{"formula": "melt-quenched amorphous InGaZnO4 (quench rate 3 K/ps)", "case": "Zn atom (bonded to 4 O and 1 H; to 4 O without the defect; 1.77 Å from the defect) at an O vacancy holding one H (charge +1; as H on metal; the missing O was bonded to 1 In, 1 Ga and 2 Zn; nearest metals Zn at 1.7 Å, Zn at 1.8 Å, Ga at 2.1 Å, In at 3.0 Å and Zn at 3.2 Å)", "xc": "HSE06 on r²SCAN geometries", "remark": "such values missed their lab check; a learned potential made the glass; includes a lasting rearrangement of the glass; the sign means little, as η is near 1", "⁶⁷Zn quadrupole coupling C_Q (eQV_zz/h) [MHz]": 10.9}